Simulation summary

Calculations on the reaction Ru(Me-amd)2* → Ru(CH3NC(CH3)NCH2)(Me-amd)* + H* on Ru(0001) (Me-amd: N,N'-dimethylacetamidinate) with optB88-vdW//rev-vdW-DF2 (remark: the same calculation in rev-vdW-DF2 missed its lab check) yield a transition-state energy relative to the adsorbed reactant of 0.53 eV.
Calculations on the vacancy-Nb pair (V_O–Nb_Hf) in monoclinic HfO2 (at the O site with 4 Hf neighbors (average distance 2.20 Å), spin moment 2 μB in the -1 charge state and 1 μB in the -2 charge state) with r2SCAN meta-GGA yield a configuration-coordinate difference ΔQ between the q = -1 and q = -2 equilibrium geometries of 2.28 amu^½ Å and a max. atomic displacement, -1/-2 of 0.15 angstrom.
With r²SCAN+rVV10, we obtain for one Ga atom on free-standing monolayer 1H-WSe2 with one Se vacancy in the upper face (at the transition state for passing through) an energy required to deform the sheet of 5.77 eV.
Calculations on an O atom (bonded to 1 In and 2 Ga at 1.81 to 2.15 Å) in InGaZnO4 (amorphous, low density, 5.24 g/cm³) (defect-free quenched configuration #8) with LAK on r²SCAN geometries (remark: such values missed their lab check; a learned potential made the glass) yield a NQCC C_Q for ¹⁷O of 3.87 MHz.
Calculations on the gas-phase reaction GaH2(vinyl) → GaH + C2H4 with r²SCAN-D4//PBE0-D3(BJ) (remark: not checked against measurements) yield a reaction enthalpy at 298 K of 75.2 kJ/mol.
Calculations on amorphous indium gallium oxide (1:1 In:Ga) with one O replaced by F (at the oxygen site bound to gallium at 1.84 and 1.85 Å and to indium at 2.18 Å before defect formation) with HSE06 hybrid DFT (remark: a learned potential made the glass; not checked against measurements; one site in one model) yield a reaction energy for filling the oxygen vacancy with ½F2 (charge state 0 → +1, Fermi level at the CBM, negative if favorable) of -4.02 eV and a reaction energy for filling the oxygen vacancy with ½F2 (charge state +2 → +1, Fermi level at the CBM, negative if favorable) of -4.74 eV.
Calculations on the reaction Si-H* + HfCp(NMe2)3 → Si-Hf(C5H5)(NMe2)2* + HNMe2 (HfCp(NMe2)3 = (cyclopentadienyl)tris(dimethylamido)hafnium) on Si(100)-(2×1):H with one H per dimer atom (lateral cell area 1.18 nm², under 10 Pa of gas) with transition-state theory on ωB97M-V//r²SCAN+rVV10 (remark: r2SCAN+rVV10 missed its lab check on sticking probabilities) yield an Arrhenius activation energy for reaction from the adsorbed state (250 °C) of 0.79 eV, a base-10 logarithm of the unimolecular rate constant from the adsorbed state in s⁻¹ at 250 °C of 5.2, a log10 of the backward rate constant (s⁻¹) at 250 °C of 9.1 and a log10 γ (γ = reaction probability per collision) at 250 °C of -7.0.
With ωB97M-V/C-PCM//B3LYP-D4, we obtain for the reaction of the SiO2 model cluster Si(OH)2F-OSiH3 with two molecules of HF in water that breaks the Si–O bond (extra explicit H2O: 3, etchant: 1 mol/L, preassociated, mechanism: associative) (remark: this method missed its lab check) a free energy of the pre-reaction complex with respect to the isolated reactants at 25 °C of 22.9 kJ/mol, a G_rel of the 1st TS (Si–F formation with 4-fold H transfer, 25 °C, separated reactants as reference) of 56.5 kJ/mol, a ΔG of the first intermediate (adduct) vs. separated reactants at 25 °C of 20.2 kJ/mol, a ΔG(TS2, 2 H transfers) vs. separated reactants at 25 °C of 30.0 kJ/mol, a Gibbs free energy change from the separated reactants to the second intermediate, an adduct, at 25 °C of 27.2 kJ/mol and a relative Gibbs energy of TS3 (Si-O scission and H transfer, 25 °C, separated reactants = 0) of 52.6 kJ/mol.
Calculations on an isolated neutral Al–Cd atom pair (lowest-lying state found, central collision (b = 0), energy in the centre-of-mass frame) with scalar-relativistic Hartree-Fock (remark: not checked against measurements) yield a turning-point distance for a collision energy of 1000 eV of 0.529 angstrom and a turning-point distance for a collision energy of 3000 eV of 0.3578 angstrom.
Calculations on the reaction O-H* + TaCl5 → O-TaCl4* + HCl on methylated amorphous SiO2 (a model of SiOCH), with 2.8 Si-CH3 and 1.4 OH per nm² (1.45 nm² cell) with HSE06-D3(BJ)//r²SCAN+rVV10 (remark: r2SCAN+rVV10 missed its lab check on barriers; one patch of a glass that a learned potential made; the slab may have a lower form) yield a ΔE‡ (from the adsorbed state) of 0.65 eV and a transition-state level, with the zero of energy at the separated reactants of -0.43 eV.
With HSE06 hybrid DFT, we obtain for wurtzite AlN co-doped with Zn (6.25% of cation sites) and W (2.08% of cation sites) (fully relaxed Al44Zn3WN48 supercell, one special quasi-random structure) a static relative permittivity ε_r normal to c at constant strain of 8.19 and a low-frequency dielectric constant for E ∥ c, clamped cell of 10.07.
Calculations on the silylation channel of the gas-phase SiH2Cl2 + Si2Cl6 reaction leading to SiHCl2SiCl3 + SiHCl3 with PW6B95-D3(BJ)//ωB97X-D3(BJ) (remark: not checked against measurements) yield a ΔH‡ (298 K, singlet path, vs. separated reactants) of 249.5 kJ/mol.
With RPBE//rev-vdW-DF2, we obtain for the reaction of surface-bound Si2H6 with one iodine adatom to yield SiH3SiH2 and HI, both adsorbed, on the Si-terminated (210) face of HfSi (b axis shortest, a axis longest) (remark: not checked against measurements) a reaction energy E_rxn, non-interacting separate adsorbates of 0.84 eV.
With r²SCAN + transition-state theory with r²SCAN vibrations, we obtain for the Pt adatom on Al-terminated fluorite PtAl2(111) (most stable bulk-truncated termination) (remark: this method missed its lab check on pure metals' adatoms; a lower form of the defect may exist) a log10 D_defect (cm²/s) at 300 °C of -17.0, a log10 of the surface diffusion coefficient for mass transport times layer thickness, δD_s in cm³/s, at 100 °C for the stoichiometric crystal of -48.9, a log10 of the surface diffusion coefficient for mass transport times layer thickness, δD_s in cm³/s, at 300 °C for the stoichiometric crystal of -35.0 and a log10 of the surface diffusion coefficient for mass transport times layer thickness, δD_s in cm³/s, at 400 °C for the stoichiometric crystal of -31.1.
With ωB97M-V//PBE0-D3(BJ), we obtain for the gas-phase reaction CoCp(chd) + NH3 → Co(NH2)(chd) + CpH (chd: 1,3-cyclohexadiene) (remark: not checked against measurements; spin-contaminated; the products need a change of spin; the barrier from the reactants' complex may be much higher) a single-step enthalpy of the transition state relative to separated reactants at 298 K of 194.7 kJ/mol, a single-step activation free energy from separated reactants at 298 K and 1 bar of 237 kJ/mol, a single-step activation free energy from separated reactants at 500 K and 1 bar of 267 kJ/mol and a single-step activation free energy from separated reactants at 700 K and 1 bar of 297 kJ/mol.
With r²SCAN on r²SCAN+rVV10 geometries, we obtain for a Ti atom (bonded to 3 O and 5 C) of gaseous (cyclopentadienyl)trimethoxotitanium (TiCp(OMe)3) (isolated, in vacuum) a Bader effective charge of titanium in the ground state of 2.12 e and a q_Bader(Ti) with the core hole (hole charge included) of 1.86 e.
Calculations on an O atom (bonded to 2 In, 1 Ga and 1 Zn; 2.71 Å from the defect) at an O vacancy holding one H (charge +1; as H on metal; the missing O was bonded to 2 Ga and 1 Zn; nearest metals Ga at 1.8 Å, Zn at 2.1 Å, Ga at 2.3 Å, Zn at 2.9 Å and In at 3.2 Å) in amorphous oxide with a metal composition of In:Ga:Zn = 2:1:2 with r2SCAN meta-GGA (remark: not checked against measurements; a learned potential made the glass; without the cell's charged background, about 0.2 eV higher per unit of positive charge; with the core hole its sign may differ) yield an initial-state O 1s core-level shift (CLS) from the mean O binding energy in the defect-free film of 0.22 eV and a ΔE_B(O 1s, initial state) with respect to the same site in the defect-free cell of -0.03 eV.
Calculations on an O atom (bonded to 1 In, 1 Ga and 1 Zn at 1.83 to 2.05 Å) in amorphous oxide with a metal composition of In:Ga:Zn = 2:1:3 (defect-free quenched configuration #2) with r²SCAN with semicore states (remark: such values missed their lab check; a learned potential made the glass; the sign means little, as η is near 1) yield a NQCC C_Q for ¹⁷O of 4.39 MHz.
With scalar-relativistic ωB97M-V, we obtain for an isolated pair of neutral Pt and Pb atoms (lowest electronic state found, relative to the separate atoms) (remark: not checked against measurements) an E_int at R = 1 Å of 387.5 eV and an E_int at R = 1.1 Å of 248.4 eV.
Calculations on L12 AgPt3 with LAK (remark: not checked against measurements) yield a total Fermi surface area, summed over both spins of 42.9 Å⁻², a v_F (Fermi-surface average) of 6.15 ×10⁵ m/s and a density of states at the Fermi level of 0.860 states/(eV atom).
With DFT (PBEsol), we obtain for the band of the symmetric N-H stretch of weakly hydrogen-bonded NH2 bonded to Si (one mode per cell) at the reacting site after the step N-H* + SiH3(NiPr2) → N-SiH3* + HNiPr2 on β-Si3N4(0001) with 6.0 NH2 and 6.0 NH per nm² (1.5 nm² cell) (remark: not checked against measurements; the product may have lower forms) an IR intensity per cell from the dynamic dipole normal to the surface of 0.4 km/mol.
Calculations on a single Mo adatom on Co(0001) with Sn in a quarter of its top layer with transition-state theory on RPBE (remark: not checked against measurements; the adatom is metastable, as it's lower once it enters or rearranges the surface; the added element's arrangement is assumed; the prefactor is assumed, and may be tenfold off) yield an exchange rate per path with a surface atom at 25 °C of 4.1e-10 s⁻¹, an exchange rate per path with a surface atom at 100 °C of 9.6e-06 s⁻¹, an exchange rate per path with a surface atom at 250 °C of 0.91 s⁻¹ and an exchange rate per path with a surface atom at 400 °C of 520 s⁻¹.
With r²SCAN+rVV10, we obtain for an unsupported ultrathin film of alpha-phase Al2O3 (corundum, R-3c) consisting of 9 cation layers parallel to (10-10) (indices in the a, b, c = 4.8, 4.8, 13.0 Å setting, adsorbate-free) (remark: not checked against measurements; the k-mesh can miss a band edge) a depth of the bulk conduction band minimum below the mean vacuum level of the two faces of 0.70 eV.
With ωB97M-V//ωB97X-D3(BJ), we obtain for the gas-phase dissociative ionization e⁻ + SiH3(OiPr) → SiH3⁺ + OiPr + 2 e⁻ (remark: not checked against measurements) a thermochemical threshold at 0 K of 12.73 eV.
With ωB97M-V/C-PCM//B3LYP-D4, we obtain for the aqueous-phase reaction of H2O with Si(SiH3)F2-SiH3 (Si cluster model) that breaks the Si-Si bond (neat H₂O, associative path, 3 added explicit H₂O) (remark: this method missed its lab check) a free energy of the pre-reaction complex with respect to the isolated reactants at 25 °C of 21.7 kJ/mol, a G_rel of the 1st TS (Si–O formation with 2-fold H transfer, 25 °C, separated reactants as reference) of 60.7 kJ/mol, a ΔG of the first intermediate (adduct) vs. separated reactants at 25 °C of 41.8 kJ/mol, a Gibbs energy change from the separated reactants to transition state 2 (Si–Si bond scission) at 25 °C of 94.1 kJ/mol, a free energy of intermediate 2, with the bond cleaved and a new group on the centre, relative to the isolated reactants at 25 °C of 82.1 kJ/mol and a G(product complex) − G(separated reactants) at 25 °C of -103.6 kJ/mol.
Calculations on the removal of H2O from gaseous GaH(OH2) to leave GaH with PBE0-D3(BJ)//ωB97X-D3(BJ) (remark: not checked against measurements) yield a bond dissociation energy at 0 K of 0.27 eV.
Calculations on a shorted capacitor of polar (Pca21) Hf0.5Zr0.5O2 (001) between Ir(110) electrodes (8 cation planes thick, ordered alloy, fcc Ir strained to fit the film, abrupt single-domain model, polarization counted from cubic fluorite, planes counted from the interface that the polarization points away from) with r²SCAN+rVV10 (remark: not checked against measurements) yield a layer-projected DOS at the Fermi energy, cation layer 7 of 0.0050 per eV per cation and a layer-projected DOS at the Fermi energy, cation layer 8 of 0.092 per eV per cation.
Calculations on an ordered monolayer of the carboxylic acid C9H18O2 (R-COOH → RCOO* + ½ H2, R = octyl) on adsorbate-free W(110) surface (Γ = 4.72 molecules nm⁻², 1/cell) with r²SCAN+rVV10 on rev-vdW-DF2 geometries (remark: not checked against measurements) yield a ΔE_rxn per molecule (vs uncoated surface + gas, negative if favourable) of -2.89 eV and a WF of the uncoated surface of 5.02 eV.
Calculations on an O atom (bonded to 4 In; 2.34 Å from the defect) at an O vacancy (charge +2; the missing O was bonded to 3 In and 1 Ga; nearest metals Ga at 1.6 Å, In at 2.1 Å, In at 2.5 Å, In at 2.8 Å and In at 3.3 Å) in amorphous In-Ga-Zn oxide (In:Ga:Zn = 4:1:1) with r2SCAN meta-GGA (remark: such values missed their lab check; a learned potential made the glass) yield a NQCC C_Q for ¹⁷O of 2.18 MHz and an asymmetry parameter η of the electric field gradient tensor of 0.48.
With r2SCAN meta-GGA, we obtain for an In atom (bonded to 6 O at 2.07 to 2.31 Å) in amorphous oxide with a metal composition of In:Ga:Zn = 5:1:3 (defect-free quenched configuration #3) (remark: such values missed their lab check, which had only other elements; a learned potential made the glass) a QCC C_Q for In-115 of 255 MHz and an asymmetry parameter η of the electric field gradient tensor of 0.66.
Calculations on an In substitutional on Ge in α-GeSe in Pnma, orthorhombic with r²SCAN+rVV10 yield a number of unpaired electrons in the 0 charge state of 1, a number of unpaired electrons in the -1 charge state of 0.0 and an In local moment for q = 0 (PAW sphere) of 0.20 μB.
Calculations on the Σ75 (7-51)[11-2] symmetric tilt grain boundary in diamond-cubic Ge with DFT (PBEsol) (remark: not checked against measurements) yield a work of separation per unit area of 1.88 J/m2.